Computed values

When a C atom (bonded to H and 2 C; one of 5 alike) of intact adsorbed PhSH on surface of dried amorphous SiO₂, with exposed Si atoms under strain and 1.4 free OH per square nanometre (adsorbed at an areal density of 0.69/nm²) is calculated with PBEsol ΔSCF on r2SCAN+rVV10 geometries (remark: not checked against measurements; one small patch, and a learned potential made the glass; the surface is metastable, as it has a lower form), the core-level C 1s binding-energy shift (relative to C bonded to H and 2 C in gaseous PhSH, a mean over 5 such atoms) is 0.46 eV. We ran r2SCAN ΔSCF on r2SCAN+rVV10 geometries on a C atom (in C12H10Co2O6; bonded to H, C and 2 Co) of reacted dicobalt hexacarbonyl tert-butylacetylene (rearranged) on bare m-ZrO₂(1̄11) surface (adsorbed at an areal density of 0.75/nm²) (remark: not checked against measurements; other products may be lower) and found that its core-level C 1s binding-energy shift (relative to C bonded to H, C and 2 Co in gaseous CCTBA) is -0.32 eV, its initial-state part of the C 1s shift (relative to C bonded to H, C and 2 Co in gaseous CCTBA) is 0.81 eV and its final-state (screening) part of the C 1s shift (relative to C bonded to H, C and 2 Co in gaseous CCTBA) is -1.13 eV. When a C atom (in C4H10O2P; bonded to 2 H, C and P) of reacted BuPO3H2 (split into C4H10O2P (on W) and OH (on W)) on clean W(110) surface (adsorbed at an areal density of 0.67/nm²) is calculated with r2SCAN ΔSCF on r2SCAN+rVV10 geometries (remark: not checked against measurements; other products may be lower), the core-level C 1s binding-energy shift (relative to C bonded to 2 H, C and P in gaseous BuPO3H2, after adding the adsorbate-free surface's work function) is -1.13 eV, the initial-state part of the C 1s shift (relative to C bonded to 2 H, C and P in gaseous BuPO3H2, after adding the adsorbate-free surface's work function) is 1.05 eV and the final-state (screening) part of the C 1s shift (relative to C bonded to 2 H, C and P in gaseous BuPO3H2, after adding the adsorbate-free surface's work function) is -2.18 eV. We ran HSE06 ΔSCF on r2SCAN+rVV10 geometries on a C atom (in C6H16HfN2; bonded to 3 H and N; one of 2 alike) of the adsorbed product of the step O-H* + O-Hf(NEtMe)3* → (O)2Hf(NEtMe)2* + HNEtMe (earlier: Hf(NEtMe)4 binds at O-H and loses NEtMe as HNEtMe) on hydroxylated monoclinic HfO₂ (001) facet with 7.6 μ-OH groups per nm² (adsorbed at an areal density of 0.95/nm²) (remark: not checked against measurements; the product may have lower forms) and found that its C 1s core-level shift (CLS) vs. C bonded to 3 H and N in gas-phase TEMAH, averaged over 4 such atoms is -0.31 eV. When a C atom (bonded to H and 2 C; one of 3 alike) of intact adsorbed pyridine on bixbyite In₂O₃ exposing an adsorbate-free (111) plane (adsorbed at an areal density of 0.56/nm²) is calculated with PBEsol ΔSCF on r2SCAN+rVV10 geometries (remark: not checked against measurements), the C 1s XPS binding-energy shift relative to C bonded to H and 2 C in pyridine vapour, averaged over 3 such atoms is -0.09 eV. We ran RPBE ΔSCF on r2SCAN+rVV10 geometries on a C atom (bonded to H and 2 C, and to Mo of the surface; one of 2 alike) of intact adsorbed Pt(MeCp)Me3 on clean Mo(110) surface (adsorbed at an areal density of 0.89/nm²) (remark: not checked against measurements; partly dissociated, with a bond stretched by over 18%) and found that its core-level C 1s binding-energy shift (relative to C bonded to H, 2 C and Pt in gaseous Pt(MeCp)Me3, C-C 1.43 Å, C-Pt 2.33 Å, after adding the adsorbate-free surface's work function) is -1.57 eV. When a C atom (in C11H24HfN3; bonded to 3 H and N; one of 6 alike) of reacted HfCp(NMe2)3 (turned into C11H24HfN3 (with H from the slab, on O)) on OH/H-terminated Ge(100)-(2×1) (one of each per dimer, all OH on the same side of the dimer row) (adsorbed at an areal density of 0.78/nm²) is calculated with PBEsol ΔSCF on r2SCAN+rVV10 geometries (remark: not checked against measurements; other products may be lower), the XPS C 1s chemical shift referenced to C bonded to 3 H and one N in gaseous tris(dimethylamido)cyclopentadienylhafnium is -0.70 eV. We ran HSE06 ΔSCF on r2SCAN+rVV10 geometries on a C atom (in C12H29N3Ta; bonded to 3 H and C; one of 7 alike) of the adsorbed product of the step N-H* + Ta(NtBu)(NEt2)3 → N-Ta(NtBu)(NEt2)2* + HNEt2 on β-Si3N4(0001) with 6.0 NH2 and 6.0 NH per nm² (coverage 0.67 per nm²) (remark: not checked against measurements; the product may have lower forms) and found that its core-level C 1s binding-energy shift (relative to C bonded to 3 H and C in gaseous Ta(NtBu)(NEt2)3, C-C 1.53 Å) is -0.68 eV. When As on a lattice site complexed with Be on a lattice site in C (Fd3̄m, #227) (charge +1, atom: C with 3 C at 1.52 to 1.54 Å and 1 As at 1.84 Å, 1.8 Å from the defect) is calculated with r2SCAN ΔSCF (remark: such values missed their lab check; one k-point can split like atoms by about 0.3 eV), the C 1s BE shift vs. pristine crystal is 0.27 eV, the initial-state term of ΔE_B(C 1s) (defective minus perfect crystal) is 0.51 eV and the core-hole screening component of the carbon 1s XPS chemical shift vs. the defect-free crystal is -0.24 eV. When a C atom (bonded to 1 C at 1.64 Å and 3 Si at 1.90 to 1.94 Å; 1.7 Å from the defect's centre; 1.3 Å into the 4H-SiC from the interface at the Si face (0001) of 4H-SiC) at a regular C-C bond with added F (charge -1; 0.2 Å into the 4H-SiC from the interface at the Si face (0001) of 4H-SiC) in a stack of SiO2 on the polar faces of 4H-SiC (model 4) is calculated with PBEsol ΔSCF on HSE06 geometries (remark: atoms' shifts narrowly missed their lab check; one small model of the interface; the passivant doesn't stay bonded at the defect), the change in the same atom's C 1s binding energy on introducing the defect is -0.42 eV, the initial-state part of the defect-induced C 1s BE shift (same atom, with vs. without the defect) is -0.44 eV and the screening part of the defect-induced C 1s core-level shift (same atom, with vs. without the defect) is 0.02 eV. When a C atom (in C6H18N3Zr; bonded to 3 H and N; C-N 1.47 Å; one of 5 alike) of reacted ZrCp(NMe2)3 (split into C6H18N3Zr (on Al and O) and C5H5 (on Al)) on bare α-Al2O3(0001) (coverage 0.73 per nm²) is calculated with HSE06 ΔSCF on r2SCAN+rVV10 geometries (remark: not checked against measurements; other products may be lower), the C 1s core-level shift relative to C bonded to 3 H and N in gas-phase ZrCp(NMe2)3 is 0.11 eV. When a C atom (bonded to H, N and C, and to Si of the surface) of intact adsorbed pyrrole on clean NiSi(010) slab (Miller indices referred to the Pnma cell with b shortest) (adsorbed at an areal density of 0.89/nm²) is calculated with r2SCAN ΔSCF on r2SCAN+rVV10 geometries (remark: not checked against measurements; the thin slab distorts; the surface is metastable, as it has a lower form), the core-level C 1s binding-energy shift (relative to C bonded to H, N and C in gaseous pyrrole, after adding the adsorbate-free surface's work function) is -0.63 eV, the initial-state part of the C 1s shift (relative to C bonded to H, N and C in gaseous pyrrole, after adding the adsorbate-free surface's work function) is 2.00 eV and the final-state (screening) part of the C 1s shift (relative to C bonded to H, N and C in gaseous pyrrole, after adding the adsorbate-free surface's work function) is -2.63 eV. When a C atom (bonded to 3 H and N) of intact adsorbed HNEtMe on bare Ir(111) (coverage 0.98 per nm²) is calculated with PBEsol ΔSCF on r2SCAN+rVV10 geometries (remark: not checked against measurements), the core-level C 1s binding-energy shift (relative to C bonded to 3 H and N in gaseous HNEtMe, after adding the adsorbate-free surface's work function) is -0.38 eV. When a C atom (in C2H6Ga; bonded to 3 H and Ga; one of 2 alike) of reacted GaMe3 (split into C2H6Ga (on C) and CH3 (on Si)) on adsorbate-free 4H-SiC(112̄0) surface (adsorbed at an areal density of 0.93/nm²) is calculated with r2SCAN ΔSCF on r2SCAN+rVV10 geometries (remark: not checked against measurements; other products may be lower), the C 1s core-level shift (CLS) referenced to C with 3 H and one Ga as bonded neighbors in the free TMGa molecule is -0.58 eV, the initial-state contribution to the C 1s core-level shift relative to C bonded to 3 H and Ga in gaseous GaMe3 is 1.21 eV and the final-state (screening) contribution to the C 1s core-level shift relative to C bonded to 3 H and Ga in gaseous GaMe3 is -1.79 eV. When a C atom (bonded to 3 H and N) of intact adsorbed MeNH2 on Ru(0001)-(2×2) with 0.25 ML of O in hcp sites (adsorbed at an areal density of 0.99/nm²) is calculated with r2SCAN ΔSCF on r2SCAN+rVV10 geometries (remark: not checked against measurements), the core-level C 1s binding-energy shift (relative to C bonded to 3 H and N in gaseous MeNH2, after adding the adsorbate-free surface's work function) is -0.73 eV, the initial-state part of the C 1s shift (relative to C bonded to 3 H and N in gaseous MeNH2, after adding the adsorbate-free surface's work function) is 1.58 eV and the final-state (screening) part of the C 1s shift (relative to C bonded to 3 H and N in gaseous MeNH2, after adding the adsorbate-free surface's work function) is -2.31 eV. We ran r2SCAN ΔSCF on r2SCAN+rVV10 geometries on a C atom (bonded to H and 2 C; C-C 1.38 to 1.39 Å; one of 2 alike) of intact adsorbed pyridine on bare, unpassivated (101̄0) GaN (adsorbed at an areal density of 1.01/nm²) (remark: not checked against measurements; less sure, as electrons probably drifted into a level that the hole pulls down) and found that its core-level C 1s binding-energy shift (relative to C bonded to H and 2 C in gaseous pyridine, the lower in binding energy of 2 such) is 0.33 eV, its initial-state part of the C 1s shift (relative to C bonded to H and 2 C in gaseous pyridine, the lower in binding energy of 2 such) is 1.61 eV and its final-state (screening) part of the C 1s shift (relative to C bonded to H and 2 C in gaseous pyridine, the lower in binding energy of 2 such) is -1.28 eV.